DFT results

Ni(iPr-dad)2 adsorbed on Al-terminated Ni2Al3(10-11), iPr-dad: 1,4-diisopropyl-1,4-diazabutadiene / detailed balance with unit sticking on rev-vdW-DF2 (remark: this method missed its lab check on binding energies) / lg(k_des/s⁻¹) at T = 200 °C: -7.3 / lg(k_des/s⁻¹) at T = 300 °C: -2.7 / lg(k_des/s⁻¹) at T = 400 °C: 0.6